We ran rev-vdW-DF2 on trigonal S$_{3}$Se$_{5}$VW$_{3}$ (space group #156) and found that its formation energy per atom is -0.72 eV per atom. When orthorhombic HfNbSi$_{4}$Ti$_{2}$ (space group #47) is calculated with MACE-MPA-0 (machine-learned potential), the formation energy per atom is -0.46 eV per atom. When orthorhombic Al$_{2}$CoCrPt$_{2}$Ti$_{2}$ (space group #22) is calculated with TM (remark: doubtful: it includes the strain energy of another functional's geometry), the formation energy per atom is -0.63 eV per atom. We ran MACE-MPA-0 (machine-learned potential) on Sn2HgZnS4 (space group Cm) and found that its formation energy per atom is -0.39 eV per atom. We ran SevenNet-l3i5 (machine-learned potential) on tetragonal BaO$_{2}$Zn (space group #129) and found that its formation energy per atom is -1.99 eV per atom. We ran r2SCAN on a nanosheet of MoS$_{6}$Ti$_{2}$ and found that its formation energy per atom is -1.13 eV per atom. We ran r2SCAN on rhombohedral NbPtSnTe$_{6}$ (space group #146) (remark: doubtful: it includes the strain energy of another functional's geometry) and found that its formation energy per atom is -0.30 eV per atom. When monoclinic AsPb (space group #12) is calculated with r²SCAN+rVV10, the formation energy per atom is -0.01 eV per atom. When orthorhombic AuLu$_{2}$Mg$_{3}$Rh$_{2}$Y (space group #38) is calculated with vdW-DF-C09 (remark: doubtful: it includes the strain energy of another functional's geometry), the formation energy per atom is -0.63 eV per atom. We ran HSE06 on trigonal Cu$_{2}$GeSe$_{4}$Sr (space group #154) (remark: doubtful: it includes the strain energy of another functional's geometry) and found that its formation energy per atom is -0.84 eV per atom. When TaFeNi2 (space group I4/mmm) is calculated with PET-OMat-S (machine-learned potential), the formation energy per atom is -0.22 eV per atom. We ran LDA on trigonal S$_{4}$VZr (space group #164) and found that its formation energy per atom is -1.27 eV per atom. When tetragonal AlIr$_{2}$Mn (space group #123) is calculated with PBEsol (remark: doubtful), the formation energy per atom is -0.54 eV per atom. We ran r2SCAN on Co6Sn5Al (space group Cmmm) (spins ferromagnetic) and found that its formation energy per atom is 0.14 eV per atom. When trigonal ordered Sr$_{0.5}$Ca$_{0.5}$AuSi (space group #164) is calculated with LDA (remark: doubtful: it includes the strain energy of another functional's geometry), the formation energy per atom is -0.69 eV per atom. We ran PET-OMat-S (machine-learned potential) on SrCo2B2 (space group Fddd) and found that its formation energy per atom is -0.21 eV per atom.